Computed values

* gaseous V(OH)4, name: tetrahydroxovanadium: binary-encounter-Bethe (BEB) theory on G0W0 levels//ωB97X-D3(BJ) (remark: not checked against measurements) total EI cross section (10 eV) 0.0305 Å², total EI cross section (12 eV) 0.133 Å², total EI cross section (15 eV) 1.22 Å², total EI cross section (20 eV) 3.57 Å², total EI cross section (30 eV) 7.08 Å², total EI cross section (50 eV) 10.5 Å²
* gaseous SeCl(NCO), name: chloro(isocyanato)selenium: binary-encounter-Bethe (BEB) theory on G0W0 levels//ωB97X-D3(BJ) (remark: not checked against measurements) total EI cross section (10 eV) 0.129 Å², total EI cross section (12 eV) 0.477 Å², total EI cross section (15 eV) 1.68 Å², total EI cross section (20 eV) 4.16 Å², total EI cross section (30 eV) 7.83 Å², total EI cross section (50 eV) 11.0 Å²
* gaseous SeMe(NEt2), name: (diethylamido)(methyl)selenium: binary-encounter-Bethe (BEB) theory on G0W0 levels//ωB97X-D3(BJ) (remark: not checked against measurements) total EI cross section (10 eV) 0.659 Å², total EI cross section (12 eV) 1.60 Å², total EI cross section (15 eV) 3.96 Å², total EI cross section (20 eV) 8.99 Å², total EI cross section (30 eV) 16.1 Å², total EI cross section (50 eV) 21.5 Å²
* gaseous As(SiH3)2, name: bis(silyl)arsenic: binary-encounter-Bethe (BEB) theory on G0W0 levels//ωB97X-D3(BJ) (remark: not checked against measurements) total EI cross section (10 eV) 0.174 Å², total EI cross section (12 eV) 1.13 Å², total EI cross section (15 eV) 3.41 Å², total EI cross section (20 eV) 7.07 Å², total EI cross section (30 eV) 11.6 Å², total EI cross section (50 eV) 13.9 Å²
* gaseous SiCpCl2, name: dichloro(cyclopentadienyl)silicon: binary-encounter-Bethe (BEB) theory on G0W0 levels//ωB97X-D3(BJ) (remark: not checked against measurements) total EI cross section (10 eV) 0.334 Å², total EI cross section (12 eV) 1.12 Å², total EI cross section (15 eV) 3.69 Å², total EI cross section (20 eV) 8.70 Å², total EI cross section (30 eV) 15.7 Å², total EI cross section (50 eV) 21.0 Å²
* gaseous Ru(allyl)I, name: (allyl)iodoruthenium: binary-encounter-Bethe (BEB) theory on G0W0 levels//ωB97X-D3(BJ) (remark: not checked against measurements) total EI cross section (10 eV) 0.958 Å², total EI cross section (12 eV) 2.86 Å², total EI cross section (15 eV) 5.83 Å², total EI cross section (20 eV) 10.2 Å², total EI cross section (30 eV) 15.9 Å², total EI cross section (50 eV) 19.8 Å²
* gaseous RuOBr, name: bromooxoruthenium: binary-encounter-Bethe (BEB) theory on Hartree-Fock orbitals with an ωB97M-V threshold (remark: not checked against measurements; its ionization threshold is unsure; a ground state's spin is unsure) total EI cross section (10 eV) 0.0705 Å², total EI cross section (12 eV) 0.630 Å²
* gaseous Si(NMe2)(OMe), name: (dimethylamido)(methoxo)silicon: binary-encounter-Bethe (BEB) theory on G0W0 levels//ωB97X-D3(BJ) (remark: not checked against measurements) total EI cross section (10 eV) 0.379 Å², total EI cross section (12 eV) 1.14 Å², total EI cross section (15 eV) 2.76 Å², total EI cross section (20 eV) 6.36 Å², total EI cross section (30 eV) 11.6 Å², total EI cross section (50 eV) 15.9 Å²
* gaseous SiPh(OMe)3, name: trimethoxy(phenyl)silane: binary-encounter-Bethe (BEB) theory on G0W0 levels//ωB97X-D3(BJ) (remark: not checked against measurements) total EI cross section (10 eV) 0.251 Å², total EI cross section (12 eV) 1.28 Å², total EI cross section (15 eV) 4.19 Å², total EI cross section (20 eV) 10.7 Å², total EI cross section (30 eV) 20.5 Å², total EI cross section (50 eV) 29.0 Å²
* gaseous SiBr(OMe), name: bromo(methoxo)silicon: binary-encounter-Bethe (BEB) theory on G0W0 levels//ωB97X-D3(BJ) (remark: not checked against measurements) total EI cross section (10 eV) 0.0761 Å², total EI cross section (12 eV) 0.779 Å², total EI cross section (15 eV) 2.50 Å², total EI cross section (20 eV) 5.35 Å², total EI cross section (30 eV) 9.14 Å², total EI cross section (50 eV) 11.9 Å²
* gaseous SiH(NH2)3, name: triaminosilane: binary-encounter-Bethe (BEB) theory on G0W0 levels//ωB97X-D3(BJ) (remark: not checked against measurements) total EI cross section (10 eV) 0.0664 Å², total EI cross section (12 eV) 0.695 Å², total EI cross section (15 eV) 1.98 Å², total EI cross section (20 eV) 4.53 Å², total EI cross section (30 eV) 8.29 Å², total EI cross section (50 eV) 11.4 Å²
* gaseous MgCp(iPr), name: (cyclopentadienyl)(isopropyl)magnesium: binary-encounter-Bethe (BEB) theory on G0W0 levels//ωB97X-D3(BJ) (remark: not checked against measurements) total EI cross section (10 eV) 0.809 Å², total EI cross section (12 eV) 2.10 Å², total EI cross section (15 eV) 4.90 Å², total EI cross section (20 eV) 10.4 Å², total EI cross section (30 eV) 18.0 Å², total EI cross section (50 eV) 23.6 Å²
* gaseous SnS, name: tin monosulfide: binary-encounter-Bethe (BEB) theory on G0W0 levels//ωB97X-D3(BJ) (remark: not checked against measurements) total EI cross section (10 eV) 0.305 Å², total EI cross section (12 eV) 1.64 Å², total EI cross section (15 eV) 3.44 Å², total EI cross section (20 eV) 5.75 Å², total EI cross section (30 eV) 8.19 Å², total EI cross section (50 eV) 9.21 Å²
* gaseous Et2S2, name: diethyl disulfide: binary-encounter-Bethe (BEB) theory on G0W0 levels//ωB97X-D3(BJ) (remark: not checked against measurements) total EI cross section (10 eV) 0.421 Å², total EI cross section (12 eV) 1.34 Å², total EI cross section (15 eV) 3.64 Å², total EI cross section (20 eV) 8.32 Å², total EI cross section (30 eV) 14.8 Å², total EI cross section (50 eV) 19.5 Å²
* gaseous InCl2(dmae), name: dichloro(2-dimethylaminoethoxo)indium: binary-encounter-Bethe (BEB) theory on G0W0 levels//ωB97X-D3(BJ) (remark: not checked against measurements) total EI cross section (10 eV) 0.00806 Å², total EI cross section (12 eV) 0.737 Å², total EI cross section (15 eV) 3.42 Å², total EI cross section (20 eV) 8.85 Å², total EI cross section (30 eV) 16.9 Å², total EI cross section (50 eV) 23.9 Å²
* gaseous Ru(allyl)Br(CO), name: (allyl)bromo(carbonyl)ruthenium: binary-encounter-Bethe (BEB) theory on G0W0 levels//ωB97X-D3(BJ) (remark: not checked against measurements) total EI cross section (10 eV) 0.449 Å², total EI cross section (12 eV) 1.84 Å², total EI cross section (15 eV) 4.40 Å², total EI cross section (20 eV) 8.88 Å², total EI cross section (30 eV) 15.2 Å², total EI cross section (50 eV) 20.3 Å²
* gaseous PPhCl2, name: dichloro(phenyl)phosphine: binary-encounter-Bethe (BEB) theory on G0W0 levels//ωB97X-D3(BJ) (remark: not checked against measurements) total EI cross section (10 eV) 0.141 Å², total EI cross section (12 eV) 1.18 Å², total EI cross section (15 eV) 4.03 Å², total EI cross section (20 eV) 9.48 Å², total EI cross section (30 eV) 17.1 Å², total EI cross section (50 eV) 23.0 Å²
* gaseous B(OiPr), name: isopropoxoboron: binary-encounter-Bethe (BEB) theory on G0W0 levels//ωB97X-D3(BJ) (remark: not checked against measurements) total EI cross section (10 eV) 0.164 Å², total EI cross section (12 eV) 0.536 Å², total EI cross section (15 eV) 1.40 Å², total EI cross section (20 eV) 3.81 Å², total EI cross section (30 eV) 7.57 Å², total EI cross section (50 eV) 10.8 Å²
* gaseous AsMe2Ph, name: dimethyl(phenyl)arsine: binary-encounter-Bethe (BEB) theory on Hartree-Fock orbitals with an ωB97M-V threshold (remark: not checked against measurements) total EI cross section (10 eV) 0.670 Å², total EI cross section (12 eV) 1.91 Å², total EI cross section (15 eV) 4.21 Å²
* gaseous Sb(SH), name: (sulfanyl)antimony: binary-encounter-Bethe (BEB) theory on G0W0 levels//ωB97X-D3(BJ) (remark: not checked against measurements) total EI cross section (10 eV) 0.563 Å², total EI cross section (12 eV) 1.66 Å², total EI cross section (15 eV) 3.41 Å², total EI cross section (20 eV) 5.84 Å², total EI cross section (30 eV) 8.52 Å², total EI cross section (50 eV) 9.78 Å²
* gaseous Sn(SMe)4, name: tetrakis(methanethiolato)tin: binary-encounter-Bethe (BEB) theory on G0W0 levels//ωB97X-D3(BJ) (remark: not checked against measurements) total EI cross section (10 eV) 0.709 Å², total EI cross section (12 eV) 3.08 Å², total EI cross section (15 eV) 7.46 Å², total EI cross section (20 eV) 15.4 Å², total EI cross section (30 eV) 25.7 Å², total EI cross section (50 eV) 32.6 Å²
* gaseous CF2I2, name: difluorodiiodomethane: binary-encounter-Bethe (BEB) theory on G0W0 levels//ωB97X-D3(BJ) (remark: not checked against measurements) total EI cross section (10 eV) 0.0206 Å², total EI cross section (12 eV) 1.07 Å², total EI cross section (15 eV) 3.22 Å², total EI cross section (20 eV) 6.25 Å², total EI cross section (30 eV) 10.4 Å², total EI cross section (50 eV) 13.4 Å²
* gaseous SiH3(CH2Ph), name: (benzyl)silane: binary-encounter-Bethe (BEB) theory on G0W0 levels//ωB97X-D3(BJ) (remark: not checked against measurements) total EI cross section (10 eV) 0.366 Å², total EI cross section (12 eV) 1.12 Å², total EI cross section (15 eV) 3.62 Å², total EI cross section (20 eV) 8.46 Å², total EI cross section (30 eV) 15.4 Å², total EI cross section (50 eV) 20.6 Å²
* gaseous AlCl2(SMe), name: dichloro(methanethiolato)aluminium: binary-encounter-Bethe (BEB) theory on G0W0 levels//ωB97X-D3(BJ) (remark: not checked against measurements) total EI cross section (10 eV) 0.0100 Å², total EI cross section (12 eV) 0.472 Å², total EI cross section (15 eV) 2.51 Å², total EI cross section (20 eV) 6.62 Å², total EI cross section (30 eV) 12.0 Å², total EI cross section (50 eV) 15.8 Å²
* gaseous iPrCpH, name: 1-isopropylcyclopentadiene: binary-encounter-Bethe (BEB) theory on G0W0 levels//ωB97X-D3(BJ) (remark: not checked against measurements) total EI cross section (10 eV) 0.389 Å², total EI cross section (12 eV) 0.999 Å², total EI cross section (15 eV) 3.16 Å², total EI cross section (20 eV) 7.85 Å², total EI cross section (30 eV) 14.7 Å², total EI cross section (50 eV) 20.2 Å²
* gaseous Sn(OH)(acac), name: (acetylacetonato)(hydroxo)tin: binary-encounter-Bethe (BEB) theory on Hartree-Fock orbitals with an ωB97M-V threshold (remark: not checked against measurements) total EI cross section (10 eV) 0.293 Å²
* gaseous SiCl2(NMe2)2, name: dichlorobis(dimethylamino)silane: binary-encounter-Bethe (BEB) theory on G0W0 levels//ωB97X-D3(BJ) (remark: not checked against measurements) total EI cross section (10 eV) 0.231 Å², total EI cross section (12 eV) 0.895 Å², total EI cross section (15 eV) 3.49 Å², total EI cross section (20 eV) 9.49 Å², total EI cross section (30 eV) 18.1 Å², total EI cross section (50 eV) 25.1 Å²
* gaseous Pt(CO)3(py), name: tricarbonyl(pyridine)platinum: binary-encounter-Bethe (BEB) theory on G0W0 levels//ωB97X-D3(BJ) (remark: not checked against measurements) total EI cross section (10 eV) 0.775 Å², total EI cross section (12 eV) 2.33 Å², total EI cross section (15 eV) 4.93 Å², total EI cross section (20 eV) 10.7 Å², total EI cross section (30 eV) 19.7 Å², total EI cross section (50 eV) 27.5 Å²
* gaseous CCl, name: chloromethylidyne radical: binary-encounter-Bethe (BEB) theory on G0W0 levels//ωB97X-D3(BJ) (remark: not checked against measurements) total EI cross section (10 eV) 0.0572 Å², total EI cross section (12 eV) 0.211 Å², total EI cross section (15 eV) 0.654 Å², total EI cross section (20 eV) 1.84 Å², total EI cross section (30 eV) 3.53 Å², total EI cross section (50 eV) 4.91 Å²
* gaseous MoCl(CO), name: carbonylchloromolybdenum: binary-encounter-Bethe (BEB) theory on G0W0 levels//ωB97X-D3(BJ) (remark: not checked against measurements) total EI cross section (10 eV) 0.351 Å², total EI cross section (12 eV) 1.26 Å², total EI cross section (15 eV) 3.15 Å², total EI cross section (20 eV) 5.86 Å², total EI cross section (30 eV) 9.45 Å², total EI cross section (50 eV) 12.1 Å²